Crystal  Symmetry  Case  Functional  Remark  Computed band-gap energy [eV]  experiment
Cs3CuAgI  P4/mmm  1 + 1 superlattice  HSE  doubtful: the gap is so narrow that the bands may be crossed or inverted  0.07  -
HfZrIr3Ni3  Pmm2  1 + 1 superlattice  optPBE-vdW  -  0.00  -
Sc2Hf4AsP  C2/m  2 + 2 superlattice  HSE  -  0.00  -
IrSn2  Fm-3m, no. 225  -  HSE  -  0.00  band gap 0 eV (a metal, no gap)
MnAlB  C2/m  -  AM05  -  0.00  -
Mg3ZnSe2S2  Cmm2, no. 35  superlattice, 1/1 stacking  GW (G₀W₀@PBEsol)  -  3.74  -
D03 TaW3  -  -  HSE  -  0.00  -
GaInSeS  P3m1  -  HSE06+D3  -  1.67  -
ordered IrSn0.5Ge0.5  Pmma, no. 51  superlattice, 1/1 stacking  MS2  -  0.00  -
Ru2BC  P-6m2, no. 187  superlattice, 2/2 stacking  GGA-PBEsol  -  0.00  -
L1₂-ordered Pt3Ag  -  -  vdW-DF-cx  -  0.00  -
ThSi2-type yttrium disilicide  -  -  HSE  -  0.00  YSi2 (phase not stated): band gap 0 eV (metallic, no gap)